Simulation summary

Within r²SCAN+rVV10, monoclinic Sr₃Pt₂Bi₄ (C2/m, no. 12) is found to have an interband ε2 (3 eV) of 11 and an interband ε2 (5 eV) of 8.1.